DFT results

Calculations on Dy3S2Cl5 in Pnma with HSE (remark: 4f levels left out) yield a calculated minimum vertical gap between the valence and conduction bands of 4.45 eV and a bandgap calculated with spin–orbit coupling (SOC) of 4.30 eV.